First-principles data

optB86b-vdW predicts that Ni3AgAu2In6 in R-3 (remark: doubtful: it includes the strain energy of another functional's geometry) has an energy of mixing from NiAuIn2 and NiAgIn2 in the P-3m1 structure of 0.620 meV/atom.